DFT results

monoclinic Li₄Si₂S₅O (space group Cm, #8); HSE06; avg. NN distance at the Si site (4 neighbors): 2.046 Å
monoclinic Zn₂SiAs₃ (space group Cm, #8); r2SCAN; avg. NN distance at the Si site (4 neighbors): 2.350 Å
monoclinic SiH₄ (space group C2/c, #15); rev-vdW-DF2; avg. NN distance at the Si site (4 neighbors): 1.492 Å